Calculated properties

We ran r2SCAN meta-GGA on MnPdPt2 (space group P4/mmm) (remark: metallic, and in good metals electrons carry most of the heat) and found that its ratio of bulk modulus to shear modulus is 2.51, its P-wave velocity VP is 4.48 km/s, its transverse wave speed cT is 2.28 km/s, its vm is 2.56 km/s, its characteristic Debye temperature Θ is 310 K and its amorphous limit of the lattice thermal conductivity is 0.83 W/m·K.
We ran r2SCAN meta-GGA on Ca2NiGa7 (space group P-4m2, No. 115) and found that its Ca 3d projected DOS at the Fermi level (states/eV per Ca atom) is 0.24, its Ni 3d projected DOS at the Fermi level (states/eV per Ni atom) is 0.63, its Ga 4s projected DOS at the Fermi level (states/eV per Ga atom) is 0.044 and its Ga 4p projected DOS at the Fermi level (states/eV per Ga atom) is 0.23.
We ran r2SCAN meta-GGA on Ti8FeZn3 (space group P4/mmm) and found that its magnetization M is 0.0 Bohr magnetons per atom.
We ran r2SCAN meta-GGA on Sr3IrGa (space group Pmmn, No. 59) and found that its bandgap calculated with spin–orbit coupling (SOC) is 0.00 eV.